Calculated properties

## thermal (non-plasma) ALD process for TiSi2 on Si-terminated C49-TiSi2(021), in the axis setting a < c < b, with sequential TiF4, SiCl4 and H2 exposures, doses: 10 Pa for 2 s then 100 Pa for 10 s then 100 Pa for 10 s, with 5 s purges
a mean-field microkinetic model on r²SCAN+rVV10//rev-vdW-DF2 (worse than guessing on published processes) results
remark: this model missed its lab check; some by-products' volatility is assumed; no growth of TiSi2; that may be false, as this functional puts deposition too far uphill; the outcome rests on a by-product's vapour pressure, which is very unsure
net GPC (Si, 400 °C): -0.058 atoms/nm²
net GPC (Ti, 400 °C): -0.029 atoms/nm²